DFT results

We ran harmonic transition-state theory on optB88-vdW//rev-vdW-DF2 on the reaction CHCHCCHCHCHO* + O* → CHCHCCHCHCO* + OH* on the Rh(100) surface (remark: the same calculation in rev-vdW-DF2 missed its lab check on barriers) and found that its lg(k$_f$/s⁻¹) at 200 °C, site-normalised, unit coverages is 1.9, its lg(k$_f$/s⁻¹) at 300 °C, site-normalised, unit coverages is 3.8, its lg(k$_f$/s⁻¹) at 400 °C, site-normalised, unit coverages is 5.2 and its log10 of the reverse rate constant in s⁻¹ at 300 °C, per site at unit coverages is -0.1.

When NH$_3$* → NH$_2$* + H* on Ir(111) with 2.5 nm⁻² of preadsorbed N,N'-dimethylacetamidinate (1.61 nm² cell, Me-amd: N,N'-dimethylacetamidinate) is calculated with harmonic transition-state theory on optB88-vdW//rev-vdW-DF2 (remark: the same calculation in rev-vdW-DF2 missed its lab check on clean surfaces' barriers), the log10 of the forward rate coefficient in s⁻¹ at 200 °C is 3.7, the log10 of the forward rate coefficient in s⁻¹ at 300 °C is 5.3, the log10 of the forward rate coefficient in s⁻¹ at 400 °C is 6.5 and the log10 of the reverse rate constant in s⁻¹ at 300 °C, per site at unit coverages is 6.3.